Calculated properties

Formula & Case & Functional & Remark & Result \\
\hline
bare Si0.5Ge0.5(100), with buckled dimers (p(2×2)) & one impact of a neutral 50 eV Ar atom, incident at 55° from the normal, on a line that passes 1.65 Å from Ge at the top and 1.99 Å from Ge 1.5 Å below the top, slab at 0 K, at the moment of the greatest force on the projectile & r2SCAN molecular dynamics & one trajectory, not a mean & force acting on the projectile 26.6 eV/Å; projectile–Si nearest-neighbor distance 1.63 Å; depth of the incident particle beneath the highest host atom (negative when above) -0.51 Å; projectile's kinetic energy 35.87 eV \\
isolated h-BN monolayer & one impact of a neutral 15 eV Ar atom, incident along the normal, on a line that passes 0.71 Å from B at the top and 0.73 Å from N at the top, slab at 0 K, at the moment of the greatest force on the projectile & r2SCAN molecular dynamics & one trajectory, not a mean & force acting on the projectile 16.9 eV/Å; projectile–B nearest-neighbor distance 1.70 Å; depth of the incident particle beneath the highest host atom (negative when above) -1.39 Å; projectile's kinetic energy 4.23 eV \\
Si(100)-(2×1), with one Br on each dimer atom & one impact of a neutral 25 eV Ne atom, incident along the normal, on a line that passes 0.93 Å from Br 2.1 Å above the top and 0.70 Å from Si at the top, slab at 0 K, at the moment of the greatest force on the projectile & r2SCAN molecular dynamics & one trajectory, not a mean & force acting on the projectile 37.0 eV/Å; projectile–Br nearest-neighbor distance 1.46 Å; depth of the incident particle beneath the highest host atom (negative when above) -3.07 Å; projectile's kinetic energy 11.21 eV \\